Simulation summary

Crystal & Symmetry & Method & HSE06 refractive index & HSE06 birefringence & measured \\
\hline
cubic YTlCs$_2$I$_6$ & Fm$\bar{3}$m, No. 225 & HSE06, on the structure from HSEsol, of the electrons alone, at long wavelengths & 1.895 & 0.000 & - \\
beta-silicon carbide & - & HSE06, on the structure from r²SCAN, of the electrons alone, at long wavelengths & 2.527 & 0.000 & refractive index 2.63 (β, at 589 nm); SiC (hexagonal (synthetic moissanite), P63mc): size of the birefringence 0.043 (single crystal, at 589 nm) \\
trigonal Sc$_2$CuAgS$_4$ & P3m1, No. 156 & HSE06, on the structure from HSEsol, of the electrons alone, at long wavelengths & 2.662 & 0.001 & - \\
NaBeAs & P63/mmc & HSE06, on the structure from r²SCAN, of the electrons alone, at long wavelengths & 2.658 & 0.398 & - \\
monoclinic lithium nitridoborate & C2/m, No. 12 & HSE06, on the structure from r²SCAN, of the electrons alone & 1.890 & 0.301 & - \\
tetragonal MoBeZn$_2$N$_4$ & I$\bar{4}$, No. 82 & HSE06, on the structure from r²SCAN+rVV10, of the electrons alone, at long wavelengths & 2.565 & 0.013 & - \\
hexagonal Ga$_2$CaN$_2$ & P6$_3$/mmc, No. 194 & HSE06, on the structure from r²SCAN, of the electrons alone & 2.578 & 0.083 & - \\
Ca2NI & P63/mmc & HSE06, on the structure from r²SCAN, of the electrons alone, at long wavelengths & 2.230 & 0.019 & - \\